PtAu3(11-20) slab (No. 166), slab thickness = 8.5 Å
functional: r2SCAN+SOC
remark: doubtful: it includes the strain energy of another functional's geometry
E_surf: 1.38 J/m²

CsAuS(100) slab (No. 63), slab thickness = 10.4 Å
functional: MS2
remark: doubtful: it includes the strain energy of another functional's geometry
E_surf: 0.17 J/m²